## MgNbN$_{2}$ (space group R$\bar{3}$m)
r2SCAN+DMFT at 600 K with no U on the anions, paramagnetic results
energy of the lowest plasmon by DMFT, for the best-conducting or the mean polarisation: 1.87 eV